{"compound": "trigonal PbPtAsO6", "space_group": "P312, no. 149", "system": "point defect Pt_{i}[0], 27-atom simulation cell", "method": "r2SCAN meta-GGA", "density of electronic states g(E) within roughly 0.4 eV on either side of the Fermi level [states/eV per atom]": 0.241}
{"compound": "Ba2LuInSe5", "space_group": "P21", "method": "HSE06 hybrid DFT", "calculated largest gap near EF [eV]": 2.147, "calculated HOMO-LUMO gap [eV]": 2.147}
{"compound": "Ga3Al2P2Sb3", "space_group": "R3m", "system": "(11-20) surface, 4.1 Å film", "method": "r2SCAN meta-GGA", "specific surface energy [J m-2]": 0.48}
{"compound": "(11-20) rhombohedral Ga5NP3As surface", "space_group": "R3m, no. 160", "system": "3.8 Å thick film", "method": "r²SCAN+D3(BJ)", "E_vac − E_CBM [eV]": 3.48}
{"compound": "tetragonal Al2Cu2PtRhTi2", "space_group": "P-4m2, no. 115", "system": "point defect Va_{Pt}[0], 32-atom simulation cell", "method": "HSE03", "density of electronic states g(E) within roughly 0.4 eV on either side of the Fermi level [states/eV per atom]": 0.500}
{"compound": "monoclinic Zn12Lu", "space_group": "C2/m, no. 12", "system": "point defect In_{Zn} (10-fold site), site fraction 1/24", "method": "r2SCAN meta-GGA", "a-axis length [Å]": 10.16, "unit-cell parameter b [Å]": 8.735, "unit-cell edge length c [Å]": 5.247, "⟨d⟩ from the doped site to its 10 NNs [Å]": 2.760, "ΔV/V (per-atom volumes) [%]": 3.360}
{"compound": "(010) monoclinic NiPt2Ru3 surface", "space_group": "Cm, no. 8", "system": "4.1 Å thick film", "method": "r2SCAN meta-GGA", "density of electronic states g(E) within roughly 0.2 eV on either side of the Fermi level [states/eV per atom]": 0.885, "spin polarization ratio near the Fermi energy [%]": -7.51, "largest single-site spin moment (m_max) [μ_B]": 1.282}
{"compound": "(100) tetragonal ordered CdSn0.5Ge0.5As2 surface", "space_group": "I-42m, no. 121", "system": "5.9 Å thick film", "method": "DFT-LDA", "IP [eV]": 5.16}
{"compound": "Al2PAs", "space_group": "P3m1", "system": "Sn substituting for Al (site 5 of 8), 1 in 32", "method": "DFT-LDA", "remark": "doubtful: the moment doesn't fit the electron count, so bands are partly filled on this k-mesh", "total spin magnetic moment of the cell [μ_B]": 0.556, "largest single-site spin moment (m_max) [μ_B]": 0.083}
{"compound": "trigonal SnCuZr", "space_group": "P31m, no. 157", "system": "point defect Sn_{Zr}[0], 27-atom simulation cell", "method": "DFT (PBEsol)", "density of electronic states g(E) within roughly 0.4 eV on either side of the Fermi level [states/eV per atom]": 0.461}
{"compound": "Pt2TeSCl4", "space_group": "P1", "method": "SCAN+rVV10", "CBM effective mass [m_e]": 0.78}
{"compound": "hexagonal GaY4N3", "space_group": "P63/mmc, no. 194", "system": "point defect Ga_{Y}[0] (6-fold site), 48-atom cell, chemical potentials of the pure elements", "method": "HSE06 hybrid DFT", "remark": "doubtful: it includes the strain energy of another functional's geometry", "formation energy [eV]": 5.00}